Computed values

With DFT (r2SCAN), we obtain for In7Ga2Bi2 (C2/m) a gallium 4p occupation number per atom of 1.8, a bismuth 6s occupation number per atom of 1.8, a Bi 6s-band center vs. E_F (occupied states) of -10.67 eV, a bismuth 6p occupation number per atom of 2.9 and a Bi 6p-band center vs. E_F (occupied states) of -2.91 eV.
Calculations on AlSiO3(OH) (P21/c) with DFT (r2SCAN) yield a Pugh's ductility index (B/G) of 1.21, a longitudinal sound velocity v_L of 8.91 km s⁻¹, a transverse elastic wave velocity v_t of 5.58 km s⁻¹, a mean sound velocity v_m of 6.15 km s⁻¹, a Debye characteristic temperature of 927 K and a κ_min of 2.9 W/m·K.